DFT results

Calculations on the (110) face of Ti-Ag-Zn-In compound TiAgZnIn (P4mm) (film 6.3 angstroms in thickness) with HSE06 yield a workfunction of 4.1 eV.
With PET-OMat-S (machine-learned potential), we obtain for the Mg-Sc-Pt compound MgScPt (P-62m) a min. optical phonon freq. at Γ (imag. as negative) of 64.95 1/cm.
With r2SCAN, we obtain for Al on the Ge site (AlGe) (4-fold site) in Y2Co4GaGe3 (yttrium cobalt gallium germanide) (C222) (substitution level 1/9) an average DOS within approximately ±0.4 eV of the Fermi level of 0.729 states/eV per atom.
With r2SCAN+SOC, we obtain for the (101) face of LaRhAsF (P4/nmm) (film 10.9 angstroms in thickness) an E_surf of 1.1 J/m².